Im-3m W(110) on Pca21 HfO2(110), fit 3 by r²SCAN+rVV10 (remark: this method failed a lab check: work of separation) => work of separation W_sep 2.13 J/m2
P63/mmc Ru(10-10) on Pc Ag2ZnSiS4(010) by r²SCAN+rVV10 (remark: this method failed a lab check: work of separation) => work of separation W_sep 1.89 J/m2
I4/mmm TiAl3(112) on Cmcm YSi(010), fit 3 by r²SCAN+rVV10 => work of separation W_sep 1.86 J/m2, shortest nearest-neighbour distance across the interface 2.83 angstrom, contact potential V_c 1.74 eV
Fm-3m LaTe(100) on Pnma PbCl2(100) by r²SCAN+rVV10 (remark: this method failed a lab check: work of separation) => work of separation W_sep 0.812 J/m2